HSE06 hybrid DFT gives AgGaSc (No. 189) a near-Fermi-level density of states (DOS, window half-width ≈ 0.2 eV) of 0.201 states/eV per atom. PET-OMAD-S (machine-learned potential) predicts that HfZn7 (No. 225) (remark: without LO-TO splitting) has a highest Γ-point phonon frequency of 210 cm⁻¹. HSE06 hybrid DFT gives CuPt5Si (No. 123) (keeping the Pt5AgSi lattice) a bulk elastic modulus of 180 GPa. PBEsol0 gives cubic GeTe (pressurized to 2 GPa) (remark: doubtful) a calculated lowest direct bandgap of 0.876 eV. r2SCAN meta-GGA gives CdHg3BeTe5 (R3m) a heat of formation of -0.26 eV atom⁻¹. DFT (PBEsol) gives Nb6PbTi (No. 38) a volume per atom of 18.0 Å³/atom. HSE06 hybrid DFT gives Cs8SSeTe2 (No. 10) an average distance from the Cs site to its first coordination shell of 4.033 angstrom. r2SCAN meta-GGA predicts that V2Nb2Ge3 (R-3m) (on the lattice of Ti2Nb2Ge3) has a near-Fermi-level density of states (DOS, window half-width ≈ 0.2 eV) of 0.742 states/eV per atom, a spin polarization near the Fermi level of 34.57 % and a highest spin moment of any atom of 1.823 Bohr magnetons.